O2Sc2Se (I4/mmm)
functional: GGA-PBE
computed smallest direct gap: 1.986 eV

PbS2Sb2Te2 (R3m)
functional: HSE
computed band gap: 0.2 eV

AgAu2Sb (P-6m2)
functional: GGA-PBE
density of states within about 0.2 eV of the Fermi level: 0.325 states/eV per atom
mean Fermi velocity: 10.72 10⁵ m/s

CdLi2SiTe4 (I-4), +2.25% shear strain between [100] and [001]
functional: r²SCAN
hole mass (harmonic mean over directions): 0.452 m_e
energy relative to the unstrained cell: 0.851 meV/atom
shear stress: 0.389 GPa

B3LuO6 (C2)
functional: MACE-MPA-0 (machine-learned potential)
formation energy: -2.9 eV per atom

NiSiTa (F-43m)
functional: GGA-PBEsol
density of states within about 0.2 eV of the Fermi level: 0.716 states/eV per atom
mean Fermi velocity: 3.877 10⁵ m/s
shear modulus (Hill average): 78.88 GPa
Young's modulus (Hill average): 209.4 GPa
elastic constant C11: 304.5 GPa
elastic constant C12: 151.6 GPa

GaSe, two-dimensional crystal, -0.8% biaxial strain in its plane
functional: GGA-PBE
energy relative to the unstrained cell: 1.313 meV/atom
mean in-plane stress, positive in tension: -0.713 N/m

Si2GeO6 (C2), +1.6% biaxial strain in the (010) plane
functional: GGA-PBE
lowest optical phonon at the zone centre (negative if imaginary): 106.9 cm⁻¹